First-principles data

Ti₅Si₃ (pentatitanium trisilicide) (P6₃/mcm), vacancy-mediated Ga diffusion, substitutional on the Ti site, paired with V_Ti
functional: PBEsol on r²SCAN geometries
remark: not checked against measurements
solute-vacancy binding energy (positive if they attract): 0.26 eV

4H-carborundum (P6₃mc), P_Si-v_C, hk pair with h on the Si sublattice and k on the C sublattice, net magnetic moment 1 μB when the charge is 0 and 0 μB when it is -1
functional: DD-r²SCAN
transition level above valence band (0/-1): 2.59 eV
transition level below conduction band (0/-1): 0.91 eV

wurtzite GaN (P63mc), Zn on Ga's site next to Zn on Ga's site, charge 0, spin 1, about Cs symmetry, nucleus: Zn with 4 N at 1.99 to 2.06 Å, part of the defect, 2.06 Å from the atom with the most spin, mean of 2 alike
functional: DFT-HSE06
remark: probably depends on the cell's size
quadrupole coupling eQVzz/h of ⁶⁷Zn: 22.7 MHz
field-gradient asymmetry η: 0.58
net spin on the atom (in its Voronoi cell): 0.043 electrons
net s spin on the atom (in its PAW sphere): -0.013 electrons
net p spin on the atom (in its PAW sphere): 0.015 electrons
net d spin on the atom (in its PAW sphere): 0.048 electrons

ordered Hf₀.₅Zr₀.₅O₂ (Pc), C_O-W_Hf, polar orthorhombic phase, Hf and Zr in alternate (001) planes, charge -1, spin 1/2, on the O site with 1 Hf and 2 Zr at a mean 2.11 Å, about C1 symmetry, nucleus: W with 1 C at 1.79 Å and 5 O at 2.02 to 2.35 Å, part of the defect and with the most spin
functional: DD-PBE0 on HSE06 geometries
remark: transition-metal guests' couplings missed their lab check; the orbital term is left out, and may be large; the isotropic part lacks core polarization
axial ¹⁸³W hyperfine coupling b (A∥ = a + 2b): -29.1 MHz

MgSiO₃ in non-crystalline form, reaction Si-O + H2 → Si-H + H-O of one molecule with one Si-O bond, at one 1.56 Å bond between the attacked Si (bonded to 4 O) and the leaving O (bonded to 1 Si and 1 Mg, bond angle 144°), selected for its low transition state
functional: r²SCAN+rVV10
remark: this method missed its lab check on reaction energies; a learned potential made the glass; the search is unsure in glasses with a metal; the attacked bond doesn't fully break
reaction energy (from the free gas and the empty glass, negative if favourable): 1.26 eV

one chlorine atom introduced into the amorphous Ta₄N structure, in one cell, at the highest saddle of the easiest endless path, with nearby atoms Ta 2.30, Ta 2.30, Ta 2.41, Ta 2.51, Ta 2.79, Ta 2.80 Å away, without zero-point energy
functional: RPBE on rescaled r²SCAN geometries
remark: not checked against measurements; for H in metallic glasses such barriers are mostly above the measured ones; a learned potential made the glass
activation energy of permeation (per atom, from Cl2 gas): 3.39 eV

MoSi₂ (moly disilicide) (I4/mmm), cleavage fracture along a (001) sheet of B_i defects, C11b-type structure, B coverage 2.44 nm⁻² (1 per 4 in-plane primitive cells), neutral supercell, cut across a 1.33 Å interplanar gap, both faces Si-terminated
functional: PBEsol on rescaled r²SCAN geometries
remark: not checked against measurements
change in the rigid work of separation per B atom (from the pure crystal's): -1.76 eV
peak traction (in rigid separation, estimated at r2SCAN's peak opening): 32.7 GPa
relative change in the peak traction (from the pure crystal's, estimated at r2SCAN's peak opening): -8.6 %

Si–O bond cleavage in SiF₃-OGa(OH)₂(H₂O) (gallium silicate cluster model) by OH⁻ in aqueous solution, plus 3 explicit H2O, etchant conc. 1 M, proceeding associatively
functional: ωB97M-V/SMD//B3LYP-D4
remark: this method missed its lab check; the change with temperature is unreliable; the vibrations don't confirm a saddle; the metal has fewer neighbors than in many solids, so may react far more easily than its film; the metal may hold too few waters; forms with a further bridge, which can be much lower, were left out
Gibbs energy barrier at 80 °C (largest rise from the reactants or any minimum reached first): 33.8 kJ/mol
log10 of the Eyring rate per bond in s⁻¹ (80 °C, 1 mol/L of etchant): 7.9

MoSe₂ (2H polytype, P63/mmc) containing 6.7×10²⁰ V atoms per cm³ on 4.17% of its Mo lattice sites, layered bulk, neutral dopants in a periodic supercell, undoped r2SCAN+rVV10 lattice parameters, without SOC
functional: LAK on r²SCAN+rVV10 geometries
remark: the same calculation in HSE06 missed its lab check
theoretical change in the band gap (undoped host with as many holes in jellium): 0.002 eV

non-crystalline silicon oxycarbide containing 9 atom % C but no H (simulation cell Si₄₂C₁₀O₆₄), reaction Si-C + H2S → Si-SH + H-C of one molecule with one Si-C bond, lowest among the bonds of this kind examined
functional: r²SCAN on r²SCAN+rVV10 geometries
remark: barely checked against measurements; the glass is a bond-switching model; probably about 0.2 eV too low, to judge by coupled cluster on molecules
transition-state energy (relative to the free gas and the empty glass): 1.88 eV

(101) face of alpha-cristobalite SiO₂ carrying 4.9 hydroxyls per square nanometre as single silanols, surface O atom (bonded to H and Si, and to Mg of the adsorbate; donating an H bond to O; 0.1 Å below the adsorbate-free surface's top heavy atom) beside intact adsorbed bis(N,N'-diisopropylacetamidinato)magnesium, adsorbed at an areal density of 0.61/nm²
functional: r²SCAN+rVV10
remark: at best metastable, as a reacted form is lower
bond length O-H: 0.99 Å
bond length O-Si: 1.66 Å
bond length O-Mg (to the adsorbate): 2.12 Å
hydrogen-bond length from H to its acceptor (donated to O): 1.80 Å

amorphous Ga-Zn mixed oxide with a molar Ga-to-Zn ratio of 1:2, Zn atom (bonded to 4 O; 2.21 Å from the defect) at interstitial H (charge -1; as a hydroxyl; nearest metals Zn at 2.2 Å, Zn at 2.4 Å, Zn at 2.4 Å, Zn at 2.5 Å and Zn at 2.6 Å)
functional: LAK on r²SCAN geometries
remark: such values missed their lab check; a learned potential made the glass; metals trap two of the electrons, and in HSE06 such forms are almost never as stable as charge +1; includes a lasting rearrangement of the glass
quadrupole coupling C_Q of ⁶⁷Zn: 32.9 MHz

zircon (ZrSiO₄), Y_Zr center, spin state with total moment 1 μB for defect charge 0 and 0 μB for defect charge -1
functional: DFT-HSE06
remark: the carrier changes its orbital on the way; depends on the cell's size; from an extrapolated curve; such barriers missed their lab check, and real ones can be far lower
classical capture barrier from the configuration-coordinate curves (electron capture at charge 0): 2.33 eV
classical capture barrier from the configuration-coordinate curves (hole capture at charge -1): 0.15 eV

amorphous In-Zn mixed oxide with a molar In-to-Zn ratio of 2:1, In atom (with a share of the trapped electrons; neighbours O at 2.12, 2.13, 2.16 and 2.47 Å; nearest metal In at 3.07 Å; 1.64 Å from the defect) at an O vacancy (charge 0; the missing O was bonded to 3 In; nearest metals In at 1.6 Å, In at 2.0 Å, In at 2.1 Å, Zn at 3.6 Å and Zn at 3.6 Å)
functional: HSE06 on r²SCAN geometries
remark: such values missed their lab check, which had only other elements; a learned potential made the glass; the sign means little, as η is near 1
quadrupole coupling C_Q of ¹¹⁵In: -111 MHz
field-gradient asymmetry η: 0.90

the reaction AlH3(N(CH3)3)* → AlH2(N(CH3)3)* + H* on Ir(111) precovered with 6.8 Cl per nm², 1.03 nm² cell
functional: harmonic transition-state theory on RPBE//rev-vdW-DF2
remark: the saddle has no imaginary mode on a rigid slab; may be too fast, as any rise to the separated fragments isn't counted
log10 of the reaction probability per collision from the gas (300 °C, if the layer doesn't block it): 0.0

transition state of the gas-phase silylation Rh(EtCp)(cod) + SiH4 → Rh(SiH3)(cod) + EtCpH, singlet path, step 1 of 2; EtCpH: 1-ethylcyclopentadiene, cod: 1,5-cyclooctadiene
functional: ωB97X-D3(BJ)
magnitude of the imaginary frequency: 221 cm-1
Rh-H distance (additional bond between the two reactants): 1.70 Å
Rh-H Mayer bond order (additional bond between the two reactants): 0.30
total Hirshfeld charge on the first reactant's atoms: -0.01 e

enol-Hacac/Nb(110) (clean surface), adsorbed without dissociation, 0.81/nm²
functional: vdW-DF2
remark: at best metastable, as a reacted form is lower in r2SCAN+rVV10
shortest bond from adsorbate O to surface Nb: 2.23 Å

cuprite (dicopper oxide), N_O center, spin state with total moment 1 μB for defect charge 0 and 0 μB for defect charge -1
functional: r²SCAN + one-dimensional multiphonon theory with HSE06 coupling
remark: from an extrapolated curve; other routes probably dominate; such values missed their lab check badly, and real capture can be far faster
direct multiphonon capture cross-section at 300 K (hole capture at charge -1): 8.5e-16 cm²

MgZnSe2 (P-4m2), Ag on Mg's site, an ordered alloy
functional: DFT-HSE06
remark: less sure for a partly filled d or f shell; a lower state may be missing; the host's gap may be too narrow
transition level above valence band (+1/0): 0.20 eV
transition level below conduction band (+1/0): 2.75 eV
transition level above valence band (0/-1): 0.75 eV
transition level below conduction band (0/-1): 2.19 eV

Ru(acac)2(CO)2 adsorbed on Ru(0001) precovered with 1.9 acac per nm², 1.59 nm² cell, acac: acetylacetonate
functional: RPBE//rev-vdW-DF2
remark: a rough estimate, and no saddle
energy to press the molecule through the layer, relative to the gas: 0.33 eV

amorphous In-Zn mixed oxide with a molar In-to-Zn ratio of 1:5, O atom (neighbours Zn at 1.91 Å (which has 3 O), Zn at 1.98 Å (4 O), Zn at 2.05 Å (4 O), In at 2.27 Å (5 O); 1.65 Å from the defect) at an O vacancy (charge +2; the missing O was bonded to 4 Zn; nearest metals Zn at 1.9 Å, Zn at 2.2 Å, Zn at 2.5 Å, Zn at 2.5 Å and Zn at 3.3 Å)
functional: LAK ΔSCF on r²SCAN geometries
remark: not checked against measurements; a learned potential made the glass; without the cell's charged background, about 0.2 eV higher per unit of positive charge
core-level O 1s binding-energy shift (relative to its element's mean in the defect-free film): 0.85 eV

reaction of BBr₂Cl with HCl to form BBrCl₂ and HBr in the gas phase
functional: transition-state theory with Eckart tunneling on CCSD(T)//ωB97X-D3(BJ)
remark: the same calculation in ωB97M-V missed its lab check on rates; its basis overbinds saddles with such heavy atoms, so the barrier is probably too low
log10 of the rate constant in cm³ molecule⁻¹ s⁻¹ (100 °C, high-pressure limit): -25.8
log10 of the rate constant in cm³ molecule⁻¹ s⁻¹ (200 °C, high-pressure limit): -23.1
log10 of the rate constant in cm³ molecule⁻¹ s⁻¹ (300 °C, high-pressure limit): -21.3
log10 of the rate constant in cm³ molecule⁻¹ s⁻¹ (400 °C, high-pressure limit): -20.0

H_i in the interfacial region of Si₃N₄ on Si(111), position 0.8 Å into a-Si₃N₄ from interface 2, 1 N nearest neighbours at charge +1, 1 Si nearest neighbours at charge -1, EF at the top of the Si valence band, chemical potential set by H₂ molecules
functional: DFT-r2SCAN
remark: one site in one model; not checked against measurements
formation energy (charge +1): 0.21 eV
formation energy (charge -1): 0.99 eV

(Ca, Si)-codoped w-AlN with Ca on 16.7% and Si on 16.7% of cation sites, (0001) film, +2% biaxial strain, Al₃₂Ca₈Si₈N₄₈ SQS cell, homogeneous polarization switching via the h-BN-like structure
functional: r²SCAN+rVV10
remark: not checked against measurements
switching barrier: 367.8 meV per formula unit
energy of the reversed state relative to the start, with the dopants left in place: -6.1 meV per formula unit
spontaneous polarization (half the charge switched along c): 118.9 μC/cm²

Br-Si(100)(2×1) with one Si-Br bond on each dimer atom, one impact of a neutral 5 eV H atom, incidence normal to the surface, impact site 0.1 Å from the uppermost Si atom, passing 0.77 Å from Br sitting 2.1 Å above the top and 0.10 Å from Si sitting at the top, target at 0 K
functional: RPBE on r²SCAN geometries
remark: not checked against measurements; a longer run might end differently; one trajectory, not a mean
lasting energy change (of the relaxed slab holding the H and whatever left it, at rest, over the untouched slab and the free projectile): -0.46 eV

RhAl (rhodium aluminide) (Pm3̄m), Ru_Rh center, Δμi ≤ 0 and vacancy E_f ≥ 0 as the only bounds on the rich limits, no limits from other compounds
functional: PBEsol on r²SCAN geometries
remark: not checked against measurements
solution energy (Rh-rich, Ru from bulk Ru): 0.38 eV
solution energy (Al-rich, Ru from bulk Ru): -1.56 eV

vacancy-compensated Ca-doped Pca2₁ HfO₂, Ca on 6.25% of cation sites and vacancies on 3.12% of O sites, ε = 0% (biaxial), (001) film, Hf₃₀Ca₂O₆₂ SQS supercell, uniform P reversal, spacer and polar layers trading places
functional: HSE06 on r²SCAN+rVV10 geometries
theoretical band gap (at the transition state): 5.44 eV

gas-phase abstraction Mo(PhEt)2 + CH3 → Mo(cyclo[C(CH2CH2)CHCHCHCHCH])(PhEt) + CH4, PhEt: ethylbenzene
functional: PW6B95-D3(BJ)//ωB97X-D3(BJ)
remark: the same calculation in ωB97M-V missed its lab check on activation energies
activation enthalpy at 298 K (from separated reactants, doublet path): 43.7 kJ/mol

ferroelectric orthorhombic hafnium dioxide, Ti_Hf-Zr_Hf, +1 charge state, S = 1/2, symmetry close to C1
functional: DFT-HSE06
remark: a lower, rearranged state exists; the electron may be partly the host's own
net spin on all the Hf atoms: -0.02 electrons
net spin on all the O atoms: 1.06 electrons
net spin on all the Ti atoms: -0.04 electrons
net spin on all the Zr atoms: 0.00 electrons

W-doped InGaZnO₄ (R3m, 4% of Zn sites, 4.9×10²⁰ cm⁻³), layered crystal, Ga and Zn never sharing a layer, neutral dopant supercell, cell not relaxed after doping (undoped r2SCAN lattice), 3m site, no spin-orbit
functional: DFT-r2SCAN
remark: not checked against measurements
Fermi level above the conduction band edge (undoped host with as many electrons in rigid bands): 1.135 eV
density of states at the Fermi level (undoped host with as many electrons in rigid bands): 1.7e+21 per eV per cm³

defect complex of C_O and H near the interface of amorphous HfO₂ on amorphous InGa₃Zn₂O₈, d_int = 0.1 Å (in a-HfO₂, from interface #1)
functional: HISS
remark: one site in one model; includes a wider rearrangement of the stack; the passivant doesn't stay bonded at the defect; not checked against measurements
binding energy (positive if bound) relative to a free H atom (Fermi level at the VBM of amorphous InGa3Zn2O8): 5.52 eV
binding energy (positive if bound) relative to a free H atom (Fermi level at mid-gap of amorphous InGa3Zn2O8): 3.62 eV

single Sn adatom on bare CoSi2(111), ending in a Si-Co-Si trilayer
functional: transition-state theory on r²SCAN+rVV10
remark: this method missed its lab check on barriers
rate per path of hopping in the easiest direction (25 °C): 56 s⁻¹
rate per path of hopping in the easiest direction (100 °C): 7400 s⁻¹
rate per path of hopping in the easiest direction (250 °C): 2e+06 s⁻¹
rate per path of hopping in the easiest direction (400 °C): 4.3e+07 s⁻¹